Relaxed structures from a DFT study of Ga on Nb's site at the 1/2⟨111⟩ edge dislocation in Nb (Im-3m)

They can include metastable forms and reference structures, such as a clean host or a free molecule. Learned potentials proposed many of the starting structures, and made any amorphous part.

The defect in the dipole's cell (GaNb413), relaxed in PBEsol with the first 230 atoms held:
414
Lattice="32.6508 0 0 0.5205 27.8185 -2.6723 0 0 8.0168" pbc="T T T"
Nb 3.41 17.716 -1.375
Nb 6.192 17.789 -1.361
Nb 11.879 22.409 -1.353
Nb 11.954 26.943 -1.353
Nb 9.033 27.004 -1.351
Nb 8.995 17.804 -1.336
Nb 11.789 17.762 -1.32
Nb 6.155 22.422 -1.344
Nb 9.017 22.437 -1.348
Nb 3.171 26.859 -1.346
Nb 6.121 26.969 -1.348
Nb 3.302 5.685 -0.053
Nb 6.39 5.885 -0.086
Nb 15.481 1.141 0.003
Nb 3.584 1.307 -0.032
Nb 12.477 1.31 0.004
Nb 6.557 1.438 -0.029
Nb 9.505 1.443 -0.002
Nb 21.5 5.403 -0.008
Nb 27.224 5.407 -0.016
Nb 18.624 5.462 0.002
Nb 30.104 5.469 -0.021
Nb 0.351 5.561 -0.037
Nb 15.724 5.557 0.021
Nb 12.765 5.692 0.037
Nb 21.573 10.046 -0.038
Nb 24.371 10.016 -0.019
Nb 27.172 10.042 0.006
Nb 18.805 10.137 -0.041
Nb 29.946 10.129 0.016
Nb 16.091 10.279 -0.03
Nb 32.67 10.267 0.012
Nb 2.693 10.448 0
Nb 13.425 10.468 -0.014
Nb 5.356 10.669 -0.003
Nb 10.761 10.688 -0.009
Nb 8.059 10.792 -0.005
Nb 2.559 15.285 -0.034
Nb 13.566 15.306 0.016
Nb 5.293 15.411 -0.029
Nb 10.831 15.423 0.014
Nb 8.061 15.461 -0.008
Nb 5.227 20.105 -0.019
Nb 8.063 20.132 -0.009
Nb 10.899 20.116 -0.001
Nb 13.72 20.061 -0.001
Nb 13.863 24.626 -0.031
Nb 5.172 24.683 -0.001
Nb 8.065 24.728 -0.011
Nb 10.952 24.707 -0.021
Nb 9.659 5.895 0.06
Nb 4.67 8.166 1.25
Nb 7.227 8.385 1.241
Nb 17.57 3.249 1.349
Nb 32.135 3.3 1.299
Nb 2.482 3.455 1.286
Nb 5.515 3.633 1.29
Nb 8.533 3.694 1.328
Nb 20.587 7.726 1.312
Nb 23.418 7.691 1.316
Nb 26.255 7.699 1.328
Nb 29.085 7.746 1.334
Nb 17.778 7.8 1.318
Nb 31.895 7.833 1.331
Nb 15.009 7.916 1.344
Nb 2.006 7.959 1.305
Nb 17.977 12.588 1.302
Nb 31.684 12.628 1.341
Nb 1.711 12.812 1.332
Nb 15.299 12.77 1.318
Nb 4.395 12.996 1.317
Nb 12.624 12.958 1.338
Nb 7.131 13.103 1.322
Nb 9.905 13.091 1.343
Nb 4.333 17.747 1.3
Nb 7.125 17.8 1.319
Nb 9.928 17.796 1.343
Nb 4.239 22.39 1.33
Nb 7.11 22.431 1.327
Nb 9.97 22.432 1.323
Nb 12.837 22.391 1.317
Nb 4.16 26.903 1.324
Nb 12.938 26.906 1.319
Nb 7.095 26.991 1.324
Nb 10.002 26.994 1.32
Nb 14.587 3.4 1.363
Nb 11.556 3.588 1.361
Nb 12.324 8.103 1.392
Nb 9.76 8.363 1.449
Nb 12.713 17.734 1.354
Nb 1.583 1.199 2.643
Nb 4.579 1.356 2.639
Nb 7.54 1.46 2.65
Nb 31.067 5.497 2.647
Nb 1.327 5.598 2.631
Nb 4.307 5.744 2.611
Nb 7.445 5.911 2.619
Nb 22.504 10.029 2.639
Nb 19.723 10.1 2.63
Nb 16.988 10.227 2.637
Nb 3.465 15.334 2.638
Nb 6.213 15.436 2.649
Nb 11.918 24.685 2.648
Nb 13.477 1.254 2.675
Nb 10.491 1.409 2.674
Nb 19.585 5.438 2.669
Nb 22.454 5.392 2.662
Nb 28.182 5.424 2.655
Nb 16.697 5.521 2.687
Nb 13.761 5.641 2.702
Nb 10.708 5.841 2.738
Nb 25.306 10.019 2.662
Nb 28.101 10.064 2.683
Nb 30.86 10.171 2.688
Nb 0.913 10.322 2.68
Nb 14.311 10.4 2.653
Nb 3.578 10.52 2.668
Nb 11.655 10.622 2.663
Nb 6.257 10.727 2.669
Nb 8.96 10.781 2.669
Nb 14.467 15.253 2.684
Nb 11.748 15.392 2.689
Nb 8.987 15.458 2.673
Nb 6.172 20.118 2.656
Nb 9.008 20.131 2.667
Nb 11.842 20.102 2.672
Nb 6.139 24.705 2.668
Nb 9.026 24.729 2.659
Nb 5.519 8.267 3.889
Nb 0.478 3.348 3.967
Nb 15.587 3.345 4.031
Nb 3.492 3.516 3.958
Nb 12.568 3.525 4.036
Nb 6.523 3.672 3.973
Nb 9.539 3.677 4.014
Nb 21.529 7.71 3.985
Nb 24.364 7.689 3.992
Nb 27.2 7.711 4.003
Nb 18.711 7.77 3.987
Nb 30.025 7.771 4.008
Nb 0.172 7.871 3.996
Nb 15.926 7.873 4.006
Nb 2.905 8.016 3.965
Nb 13.208 8.029 4.043
Nb 8.07 8.384 3.988
Nb 16.19 12.708 3.986
Nb 32.579 12.689 4.011
Nb 2.602 12.876 4
Nb 13.518 12.897 4.004
Nb 5.299 13.046 3.986
Nb 8.057 13.111 4.001
Nb 10.819 13.059 4.019
Nb 13.632 17.699 4.026
Nb 5.261 17.772 3.977
Nb 8.06 17.805 4
Nb 10.86 17.782 4.021
Nb 5.198 22.408 4.001
Nb 8.063 22.436 3.999
Nb 10.923 22.423 3.994
Nb 5.144 26.94 3.997
Nb 13.928 26.86 3.991
Nb 8.065 27.003 3.995
Nb 10.976 26.972 3.992
Nb 10.613 8.295 4.126
Nb 14.479 1.197 5.348
Nb 2.585 1.254 5.315
Nb 5.571 1.402 5.312
Nb 11.483 1.362 5.349
Nb 8.523 1.462 5.334
Nb 20.543 5.418 5.339
Nb 26.268 5.395 5.329
Nb 29.142 5.445 5.326
Nb 32.032 5.528 5.313
Nb 2.31 5.639 5.299
Nb 5.342 5.82 5.266
Nb 23.437 10.02 5.318
Nb 26.24 10.027 5.343
Nb 20.645 10.069 5.304
Nb 17.893 10.18 5.306
Nb 15.199 10.337 5.321
Nb 1.804 10.383 5.349
Nb 12.541 10.544 5.335
Nb 4.464 10.599 5.34
Nb 9.86 10.743 5.339
Nb 7.158 10.771 5.339
Nb 1.658 15.23 5.313
Nb 4.376 15.377 5.312
Nb 7.136 15.454 5.328
Nb 4.285 20.088 5.324
Nb 7.117 20.128 5.332
Nb 9.954 20.126 5.343
Nb 12.782 20.083 5.344
Nb 4.203 24.656 5.346
Nb 7.102 24.72 5.337
Nb 9.988 24.722 5.328
Nb 12.888 24.658 5.317
Nb 17.661 5.49 5.352
Nb 14.746 5.596 5.37
Nb 11.752 5.76 5.393
Nb 8.58 5.912 5.356
Nb 29.026 10.093 5.359
Nb 31.768 10.217 5.36
Nb 15.363 15.196 5.351
Nb 9.91 15.445 5.353
Nb 12.66 15.353 5.362
Nb 1.477 3.4 6.634
Nb 4.504 3.579 6.631
Nb 3.794 8.084 6.621
Nb 6.368 8.347 6.551
Nb 16.581 3.294 6.699
Nb 13.58 3.459 6.709
Nb 10.547 3.64 6.699
Nb 7.53 3.692 6.659
Nb 19.647 7.746 6.658
Nb 22.473 7.699 6.658
Nb 25.31 7.691 6.669
Nb 28.143 7.726 6.677
Nb 16.848 7.834 6.669
Nb 30.961 7.8 6.679
Nb 1.093 7.912 6.66
Nb 14.101 7.968 6.701
Nb 8.903 8.386 6.742
Nb 17.082 12.647 6.652
Nb 0.82 12.751 6.68
Nb 14.409 12.833 6.669
Nb 3.497 12.938 6.667
Nb 11.725 13.014 6.689
Nb 6.211 13.083 6.66
Nb 8.982 13.107 6.681
Nb 11.458 8.194 6.768
Nb 22.591 17.098 -1.355
Nb 27.977 17.186 -1.351
Nb 19.912 17.303 -1.353
Nb 30.644 17.412 -1.357
Nb 0.674 17.587 -1.372
Nb 23.75 21.919 -1.428
Nb 20.647 22.079 -1.404
Nb 17.673 22.239 -1.383
Nb 14.76 22.342 -1.365
Nb 26.853 26.428 -1.36
Nb 20.925 26.476 -1.362
Nb 17.929 26.642 -1.362
Nb 14.925 26.809 -1.356
Nb 25.28 17.07 -1.345
Nb 17.25 17.504 -1.336
Nb 14.549 17.659 -1.32
Nb 30.085 22.163 -1.304
Nb 33.035 22.282 -1.327
Nb 3.277 22.369 -1.34
Nb 23.894 26.365 -1.349
Nb 29.819 26.542 -1.336
Nb 32.821 26.705 -1.338
Nb 27.025 21.963 -1.243
Nb 21.852 19.537 -0.147
Nb 19.243 19.814 -0.053
Nb 24.355 0.831 -0.014
Nb 21.443 0.859 -0.006
Nb 27.269 0.868 -0.02
Nb 18.483 0.978 -0.002
Nb 30.231 0.987 -0.022
Nb 0.581 1.144 -0.028
Nb 24.36 5.386 -0.013
Nb 24.38 14.729 -0.016
Nb 21.629 14.779 -0.031
Nb 27.133 14.767 -0.002
Nb 18.931 14.947 -0.017
Nb 29.84 14.918 -0.009
Nb 16.256 15.134 0
Nb 32.519 15.109 -0.024
Nb 24.4 19.553 -0.027
Nb 29.542 19.772 0.035
Nb 32.263 19.935 -0.005
Nb 2.405 20.041 -0.023
Nb 16.513 19.961 -0.017
Nb 22.888 24.148 -0.025
Nb 25.885 24.194 -0.03
Nb 19.852 24.309 -0.049
Nb 28.891 24.271 0.017
Nb 31.919 24.45 0.018
Nb 16.826 24.495 -0.046
Nb 2.245 24.59 0.007
Nb 26.964 19.495 0.132
Nb 21.663 21.986 1.249
Nb 20.499 3.144 1.341
Nb 23.394 3.1 1.328
Nb 26.285 3.114 1.316
Nb 29.191 3.184 1.306
Nb 20.693 12.444 1.297
Nb 23.451 12.373 1.311
Nb 26.219 12.384 1.332
Nb 28.971 12.471 1.345
Nb 23.491 17.091 1.312
Nb 26.179 17.112 1.327
Nb 20.796 17.219 1.322
Nb 28.87 17.256 1.32
Nb 18.136 17.442 1.331
Nb 31.538 17.473 1.311
Nb 1.58 17.633 1.296
Nb 15.455 17.611 1.349
Ga 24.919 21.992 1.307
Nb 18.642 22.191 1.281
Nb 1.353 22.315 1.34
Nb 15.721 22.312 1.301
Nb 21.928 26.418 1.312
Nb 24.874 26.36 1.324
Nb 27.822 26.434 1.333
Nb 18.936 26.582 1.308
Nb 30.814 26.594 1.337
Nb 1.172 26.759 1.33
Nb 15.926 26.755 1.314
Nb 28.089 22.014 1.388
Nb 31.089 22.203 1.359
Nb 22.693 19.448 2.517
Nb 22.539 14.748 2.644
Nb 19.824 14.883 2.648
Nb 0.762 15.169 2.644
Nb 20.135 19.744 2.601
Nb 17.432 19.919 2.645
Nb 3.343 20.069 2.65
Nb 20.857 24.252 2.622
Nb 17.824 24.439 2.622
Nb 14.844 24.587 2.637
Nb 22.415 0.837 2.667
Nb 25.327 0.834 2.655
Nb 19.475 0.927 2.67
Nb 28.258 0.906 2.655
Nb 31.229 1.039 2.651
Nb 16.485 1.083 2.673
Nb 25.315 5.39 2.658
Nb 25.296 14.731 2.661
Nb 28.041 14.806 2.671
Nb 30.734 14.982 2.657
Nb 17.147 15.073 2.667
Nb 25.249 19.56 2.692
Nb 30.441 19.838 2.691
Nb 0.536 19.973 2.659
Nb 14.653 20.033 2.669
Nb 23.862 24.17 2.667
Nb 26.858 24.156 2.667
Nb 29.892 24.326 2.691
Nb 32.915 24.502 2.687
Nb 3.227 24.626 2.676
Nb 27.813 19.567 2.783
Nb 22.715 21.938 3.889
Nb 19.646 22.15 3.942
Nb 21.467 3.122 4.007
Nb 24.357 3.096 3.995
Nb 27.249 3.131 3.985
Nb 18.552 3.206 4.017
Nb 30.165 3.215 3.979
Nb 21.608 12.409 3.971
Nb 24.373 12.365 3.991
Nb 27.14 12.403 4.011
Nb 18.877 12.535 3.971
Nb 29.882 12.516 4.018
Nb 24.391 17.059 3.987
Nb 27.077 17.124 3.994
Nb 21.693 17.154 3.993
Nb 29.758 17.337 3.996
Nb 19.026 17.378 4
Nb 32.428 17.532 3.978
Nb 16.357 17.562 4.016
Nb 2.49 17.679 3.968
Nb 29.088 22.098 4.043
Nb 32.054 22.248 4.024
Nb 2.314 22.344 4.008
Nb 16.692 22.277 3.967
Nb 13.798 22.368 3.986
Nb 22.896 26.417 4.002
Nb 25.851 26.368 3.992
Nb 19.931 26.529 3.981
Nb 28.822 26.489 4.007
Nb 31.82 26.65 4.008
Nb 16.928 26.698 3.983
Nb 2.172 26.809 4
Nb 26.007 21.92 4.075
Nb 23.573 19.448 5.225
Nb 21.009 19.671 5.238
Nb 23.384 0.829 5.334
Nb 26.297 0.843 5.324
Nb 20.455 0.895 5.337
Nb 29.238 0.938 5.324
Nb 17.483 1.03 5.343
Nb 32.228 1.088 5.32
Nb 23.407 5.388 5.333
Nb 23.457 14.727 5.324
Nb 26.217 14.74 5.335
Nb 20.722 14.825 5.314
Nb 28.945 14.854 5.342
Nb 18.039 15.012 5.334
Nb 31.626 15.048 5.324
Nb 18.345 19.872 5.304
Nb 1.468 20.012 5.324
Nb 15.587 20 5.336
Nb 24.871 24.123 5.327
Nb 21.874 24.191 5.3
Nb 18.831 24.382 5.293
Nb 15.831 24.543 5.305
Nb 26.089 19.461 5.448
Nb 28.656 19.705 5.412
Nb 31.344 19.892 5.352
Nb 27.872 24.206 5.358
Nb 30.914 24.396 5.364
Nb 1.26 24.547 5.354
Nb 31.148 3.255 6.646
Nb 22.529 12.386 6.648
Nb 19.782 12.484 6.641
Nb 22.43 3.108 6.676
Nb 25.32 3.102 6.662
Nb 19.527 3.175 6.688
Nb 28.218 3.153 6.652
Nb 25.298 12.368 6.67
Nb 28.059 12.432 6.688
Nb 30.784 12.57 6.689

The defect in the dipole's cell (GaNb413), relaxed in PBEsol with the first 230 atoms held:
414
Lattice="32.6508 0 0 0.5205 27.8185 -2.6723 0 0 8.0168" pbc="T T T"
Nb 25.284 17.039 -1.354
Nb 22.582 17.095 -1.353
Nb 23.793 21.912 -1.389
Nb 20.648 22.086 -1.402
Nb 17.668 22.239 -1.383
Nb 23.89 26.363 -1.35
Nb 20.927 26.477 -1.362
Nb 17.927 26.644 -1.361
Nb 14.924 26.809 -1.356
Nb 19.906 17.304 -1.349
Nb 17.246 17.505 -1.334
Nb 26.84 26.405 -1.327
Nb 3.302 5.685 -0.053
Nb 6.39 5.885 -0.086
Nb 21.847 19.557 -0.133
Nb 19.237 19.814 -0.052
Nb 19.835 24.319 -0.05
Nb 24.354 0.816 -0.009
Nb 21.44 0.858 -0.006
Nb 27.271 0.87 -0.011
Nb 18.482 0.978 -0.004
Nb 15.481 1.141 0.003
Nb 12.477 1.31 0.004
Nb 21.5 5.403 -0.008
Nb 24.36 5.384 -0.013
Nb 27.224 5.407 -0.016
Nb 18.624 5.462 0.002
Nb 30.104 5.469 -0.021
Nb 0.351 5.561 -0.037
Nb 15.724 5.557 0.021
Nb 12.765 5.692 0.037
Nb 21.573 10.046 -0.038
Nb 24.371 10.016 -0.019
Nb 27.172 10.042 0.006
Nb 18.805 10.137 -0.041
Nb 29.946 10.129 0.016
Nb 16.091 10.279 -0.03
Nb 13.425 10.468 -0.014
Nb 24.377 14.71 -0.019
Nb 21.621 14.776 -0.034
Nb 27.14 14.761 -0.001
Nb 18.927 14.946 -0.017
Nb 16.256 15.135 0.001
Nb 24.396 19.438 -0.031
Nb 25.882 24.14 0.009
Nb 22.866 24.154 -0.032
Nb 16.822 24.494 -0.044
Nb 9.659 5.895 0.06
Nb 4.67 8.166 1.25
Nb 7.227 8.385 1.241
Nb 20.5 3.145 1.339
Nb 23.394 3.094 1.328
Nb 26.281 3.11 1.319
Nb 17.57 3.249 1.349
Nb 29.187 3.184 1.31
Nb 32.135 3.3 1.299
Nb 2.482 3.455 1.286
Nb 5.515 3.633 1.29
Nb 8.533 3.694 1.328
Nb 20.587 7.726 1.312
Nb 23.418 7.691 1.316
Nb 26.255 7.699 1.328
Nb 29.085 7.746 1.334
Nb 17.778 7.8 1.318
Nb 31.895 7.833 1.331
Nb 15.009 7.916 1.344
Nb 2.006 7.959 1.305
Nb 20.691 12.442 1.295
Nb 23.449 12.367 1.309
Nb 26.223 12.377 1.333
Nb 28.975 12.471 1.346
Nb 17.977 12.588 1.302
Nb 15.299 12.77 1.318
Nb 23.482 17.05 1.316
Nb 26.185 17.077 1.317
Nb 20.791 17.225 1.321
Nb 18.135 17.444 1.333
Nb 24.929 21.908 1.348
Nb 21.684 22.006 1.252
Nb 18.651 22.197 1.285
Nb 21.92 26.427 1.311
Nb 24.873 26.358 1.333
Nb 27.831 26.449 1.347
Nb 18.929 26.586 1.311
Nb 15.924 26.755 1.314
Nb 14.587 3.4 1.363
Nb 11.556 3.588 1.361
Nb 12.324 8.103 1.392
Nb 9.76 8.363 1.449
Nb 22.695 19.476 2.53
Nb 31.067 5.497 2.647
Nb 1.327 5.598 2.631
Nb 4.307 5.744 2.611
Nb 7.445 5.911 2.619
Nb 22.504 10.029 2.639
Nb 19.723 10.1 2.63
Nb 16.988 10.227 2.637
Nb 22.532 14.739 2.639
Nb 19.82 14.884 2.649
Nb 20.125 19.745 2.602
Nb 17.428 19.921 2.644
Nb 20.848 24.253 2.623
Nb 17.82 24.44 2.623
Nb 22.415 0.834 2.666
Nb 25.322 0.824 2.663
Nb 19.474 0.93 2.667
Nb 28.252 0.904 2.662
Nb 16.484 1.085 2.673
Nb 13.477 1.254 2.675
Nb 19.585 5.438 2.669
Nb 22.454 5.392 2.662
Nb 25.314 5.388 2.658
Nb 28.182 5.424 2.655
Nb 16.697 5.521 2.687
Nb 13.761 5.641 2.702
Nb 10.708 5.841 2.738
Nb 25.306 10.019 2.662
Nb 28.101 10.064 2.683
Nb 30.86 10.171 2.688
Nb 14.311 10.4 2.653
Nb 11.655 10.622 2.663
Nb 25.303 14.714 2.66
Nb 17.146 15.073 2.667
Nb 25.23 19.433 2.723
Nb 23.873 24.131 2.653
Nb 26.89 24.174 2.693
Nb 5.519 8.267 3.889
Nb 22.733 21.94 3.919
Nb 21.468 3.121 4.008
Nb 24.356 3.092 3.997
Nb 27.246 3.13 3.988
Nb 18.552 3.208 4.018
Nb 30.165 3.218 3.98
Nb 0.478 3.348 3.967
Nb 15.587 3.345 4.031
Nb 12.568 3.525 4.036
Nb 6.523 3.672 3.973
Nb 9.539 3.677 4.014
Nb 21.529 7.71 3.985
Nb 24.364 7.689 3.992
Nb 27.2 7.711 4.003
Nb 18.711 7.77 3.987
Nb 30.025 7.771 4.008
Nb 0.172 7.871 3.996
Nb 15.926 7.873 4.006
Nb 2.905 8.016 3.965
Nb 13.208 8.029 4.043
Nb 8.07 8.384 3.988
Nb 21.606 12.408 3.969
Nb 24.373 12.36 3.989
Nb 27.144 12.4 4.012
Nb 18.876 12.534 3.97
Nb 16.19 12.708 3.986
Nb 24.383 17.029 3.989
Nb 21.682 17.154 3.994
Nb 19.022 17.378 4
Nb 16.354 17.561 4.016
Nb 19.643 22.148 3.95
Nb 16.693 22.278 3.967
Nb 22.907 26.388 3.986
Nb 25.856 26.374 4.014
Nb 19.931 26.53 3.982
Nb 16.925 26.699 3.984
Nb 10.613 8.295 4.126
Nb 26.003 21.923 4.066
Nb 23.555 19.439 5.239
Nb 20.999 19.66 5.246
Nb 23.385 0.819 5.338
Nb 26.294 0.843 5.334
Nb 20.46 0.89 5.339
Nb 29.24 0.946 5.333
Nb 17.484 1.03 5.343
Nb 14.479 1.197 5.348
Nb 20.543 5.418 5.339
Nb 23.407 5.386 5.333
Nb 26.268 5.395 5.329
Nb 29.142 5.445 5.326
Nb 32.032 5.528 5.313
Nb 2.31 5.639 5.299
Nb 5.342 5.82 5.266
Nb 23.437 10.02 5.318
Nb 26.24 10.027 5.343
Nb 20.645 10.069 5.304
Nb 17.893 10.18 5.306
Nb 15.199 10.337 5.321
Nb 12.541 10.544 5.335
Nb 23.452 14.719 5.317
Nb 26.226 14.729 5.34
Nb 20.717 14.826 5.315
Nb 18.036 15.011 5.334
Nb 18.34 19.873 5.304
Nb 24.876 24.126 5.34
Nb 21.859 24.197 5.301
Nb 18.825 24.383 5.294
Nb 15.83 24.543 5.306
Nb 17.661 5.49 5.352
Nb 14.746 5.596 5.37
Nb 11.752 5.76 5.393
Nb 8.58 5.912 5.356
Nb 29.026 10.093 5.359
Nb 31.768 10.217 5.36
Nb 26.088 19.455 5.444
Nb 31.147 3.257 6.648
Nb 1.477 3.4 6.634
Nb 3.794 8.084 6.621
Nb 6.368 8.347 6.551
Nb 22.526 12.383 6.646
Nb 19.78 12.485 6.64
Nb 22.432 3.104 6.676
Nb 25.318 3.097 6.667
Nb 19.529 3.174 6.687
Nb 28.215 3.155 6.657
Nb 16.581 3.294 6.699
Nb 13.58 3.459 6.709
Nb 10.547 3.64 6.699
Nb 7.53 3.692 6.659
Nb 19.647 7.746 6.658
Nb 22.473 7.699 6.658
Nb 25.31 7.691 6.669
Nb 28.143 7.726 6.677
Nb 16.848 7.834 6.669
Nb 30.961 7.8 6.679
Nb 1.093 7.912 6.66
Nb 14.101 7.968 6.701
Nb 8.903 8.386 6.742
Nb 25.299 12.364 6.67
Nb 28.062 12.431 6.688
Nb 17.082 12.647 6.652
Nb 14.409 12.833 6.669
Nb 11.458 8.194 6.768
Nb 27.98 17.199 -1.357
Nb 30.64 17.416 -1.369
Nb 0.686 17.595 -1.38
Nb 3.423 17.738 -1.368
Nb 6.197 17.781 -1.362
Nb 14.755 22.344 -1.363
Nb 11.875 22.408 -1.351
Nb 11.952 26.943 -1.354
Nb 9.032 27.001 -1.352
Nb 14.546 17.658 -1.319
Nb 8.993 17.801 -1.333
Nb 11.79 17.761 -1.316
Nb 27.054 21.978 -1.278
Nb 30.109 22.168 -1.316
Nb 3.31 22.337 -1.331
Nb 33.063 22.265 -1.328
Nb 6.154 22.432 -1.348
Nb 9.008 22.43 -1.342
Nb 29.827 26.546 -1.327
Nb 32.832 26.705 -1.332
Nb 3.172 26.857 -1.344
Nb 6.121 26.971 -1.35
Nb 30.233 0.992 -0.014
Nb 0.581 1.146 -0.024
Nb 3.584 1.308 -0.03
Nb 6.56 1.438 -0.031
Nb 9.506 1.443 -0.004
Nb 32.67 10.27 0.012
Nb 2.693 10.45 0.002
Nb 5.356 10.671 -0.002
Nb 10.759 10.691 -0.009
Nb 8.059 10.794 -0.007
Nb 29.843 14.925 -0.015
Nb 32.519 15.116 -0.027
Nb 2.565 15.302 -0.03
Nb 13.565 15.307 0.016
Nb 5.292 15.42 -0.028
Nb 10.828 15.428 0.014
Nb 8.051 15.477 -0.012
Nb 29.541 19.785 0.021
Nb 32.243 19.931 -0.015
Nb 2.394 20.035 -0.032
Nb 16.51 19.963 -0.016
Ga 5.233 20.101 -0.017
Nb 8.076 20.129 -0.004
Nb 10.921 20.112 0.006
Nb 13.716 20.062 0.001
Nb 28.917 24.284 0.028
Nb 31.941 24.451 0.019
Nb 2.265 24.573 0.006
Nb 13.859 24.626 -0.031
Nb 5.173 24.678 -0.002
Nb 8.051 24.711 -0.013
Nb 10.943 24.702 -0.02
Nb 26.939 19.526 0.102
Nb 31.684 12.629 1.341
Nb 1.711 12.817 1.332
Nb 4.395 12.999 1.317
Nb 12.623 12.96 1.337
Nb 7.131 13.109 1.319
Nb 9.902 13.094 1.339
Nb 28.867 17.276 1.316
Nb 31.529 17.479 1.301
Nb 1.581 17.633 1.291
Nb 15.454 17.613 1.349
Nb 4.328 17.742 1.298
Nb 7.106 17.826 1.307
Nb 9.912 17.803 1.345
Nb 1.366 22.305 1.332
Nb 15.721 22.312 1.302
Nb 4.244 22.404 1.333
Nb 7.085 22.404 1.319
Nb 9.946 22.418 1.326
Nb 12.829 22.393 1.322
Nb 30.827 26.603 1.344
Nb 1.18 26.761 1.334
Nb 4.161 26.907 1.324
Nb 12.934 26.903 1.318
Nb 7.094 26.989 1.32
Nb 9.999 26.989 1.317
Nb 12.711 17.733 1.36
Nb 28.099 22.057 1.377
Nb 31.095 22.209 1.354
Nb 1.583 1.199 2.645
Nb 4.58 1.356 2.638
Nb 7.541 1.46 2.649
Nb 0.759 15.176 2.643
Nb 6.205 15.455 2.639
Nb 0.557 19.971 2.639
Nb 3.363 20.058 2.594
Nb 14.838 24.586 2.638
Nb 11.911 24.681 2.648
Nb 31.232 1.038 2.653
Nb 10.489 1.405 2.675
Nb 0.913 10.322 2.681
Nb 3.578 10.525 2.67
Nb 6.257 10.728 2.668
Nb 8.96 10.783 2.667
Nb 28.047 14.808 2.668
Nb 30.734 14.989 2.652
Nb 3.458 15.322 2.652
Nb 14.464 15.255 2.685
Nb 11.745 15.397 2.689
Nb 8.988 15.461 2.672
Nb 27.785 19.626 2.744
Nb 30.436 19.846 2.683
Nb 14.651 20.034 2.671
Nb 6.168 20.113 2.681
Nb 9.001 20.127 2.669
Nb 11.836 20.101 2.681
Nb 29.931 24.345 2.7
Nb 32.935 24.5 2.687
Nb 3.222 24.643 2.688
Nb 6.133 24.691 2.658
Nb 9.022 24.728 2.66
Nb 3.492 3.517 3.958
Nb 29.884 12.519 4.018
Nb 32.58 12.693 4.011
Nb 2.603 12.88 4.002
Nb 13.518 12.898 4.004
Nb 5.299 13.049 3.987
Nb 8.055 13.116 3.998
Nb 10.817 13.062 4.016
Nb 27.088 17.132 3.987
Nb 29.754 17.352 3.983
Nb 32.428 17.538 3.969
Nb 2.51 17.694 3.964
Nb 13.632 17.7 4.029
Nb 5.26 17.774 3.978
Nb 8.039 17.819 4.004
Nb 10.855 17.784 4.024
Nb 29.111 22.118 4.038
Nb 32.08 22.242 4.022
Nb 2.346 22.325 4
Nb 5.198 22.4 4
Nb 8.036 22.419 4.005
Nb 10.912 22.419 3.997
Nb 13.794 22.369 3.987
Nb 28.826 26.497 4.019
Nb 31.83 26.656 4.015
Nb 2.182 26.809 4.004
Nb 5.143 26.944 3.995
Nb 13.927 26.86 3.99
Nb 8.06 26.999 3.991
Nb 10.973 26.97 3.99
Nb 32.23 1.094 5.323
Nb 2.584 1.255 5.316
Nb 5.572 1.405 5.31
Nb 11.482 1.361 5.348
Nb 8.523 1.461 5.331
Nb 1.805 10.384 5.35
Nb 4.465 10.599 5.341
Nb 9.86 10.743 5.338
Nb 7.158 10.775 5.337
Nb 28.949 14.864 5.335
Nb 31.628 15.054 5.321
Nb 1.656 15.235 5.313
Nb 4.383 15.395 5.322
Nb 7.142 15.438 5.314
Nb 31.347 19.893 5.337
Nb 1.477 20.004 5.32
Nb 15.585 20.002 5.336
Nb 4.29 20.082 5.3
Nb 12.779 20.084 5.345
Nb 7.108 24.735 5.323
Nb 9.982 24.716 5.327
Nb 12.882 24.657 5.317
Nb 15.363 15.196 5.351
Nb 9.91 15.448 5.351
Nb 12.659 15.354 5.362
Nb 28.655 19.713 5.385
Nb 7.098 20.119 5.386
Nb 9.935 20.122 5.357
Nb 27.905 24.223 5.371
Nb 30.938 24.4 5.369
Nb 1.269 24.547 5.354
Nb 4.207 24.64 5.355
Nb 4.505 3.579 6.631
Nb 30.787 12.574 6.689
Nb 0.82 12.753 6.682
Nb 3.496 12.945 6.669
Nb 11.725 13.013 6.688
Nb 6.211 13.085 6.661
Nb 8.983 13.111 6.68
